First-principles data

r²SCAN predicts that orthorhombic SnInCu2(1 0 0) in Pmmn, orthorhombic (film 8.1 angstroms in thickness) has a surface energy σ of 0.97 J m-2. r²SCAN predicts that tetragonal Cu2AuSiS4(1 0 0) in I-42m, tetragonal (film 8.0 angstroms in thickness) has a surface energy σ of 0.52 J m-2. HSE06 gives rhombohedral Hf2Mg3(11-20) in R-3m, rhombohedral (film 6.3 angstroms in thickness) (remark: doubtful: it includes the strain energy of another functional's geometry) a surface energy σ of 1.31 J m-2. r²SCAN predicts that the (010) surface of CoCuInBi in Pmc21 (5.5 Å film) (remark: doubtful: it includes the strain energy of another functional's geometry) has a surface energy σ of 0.27 J m-2. vdW-DF-cx gives orthorhombic Pt3Ti2(0 0 1) in Cmcm, orthorhombic (film 9.2 angstroms in thickness) (remark: doubtful: it includes the strain energy of another functional's geometry) a surface energy σ of 2.08 J m-2. HSE06 gives monoclinic La6NO5(0 1 0) in C2/m, monoclinic (film 16.3 angstroms in thickness) (remark: doubtful: it includes the strain energy of another functional's geometry) a surface energy σ of 1.20 J m-2. HISS predicts that the (110) surface of TaIrZn2 in F-43m (13.1 Å film) (remark: doubtful: it includes the strain energy of another functional's geometry) has a surface energy σ of 2.23 J m-2. PET-OMAD-S (machine-learned potential) gives tetragonal Y4N3(1 0 0) in I4/mmm, tetragonal (film 4.9 angstroms in thickness) a surface energy σ of 0.86 J m-2.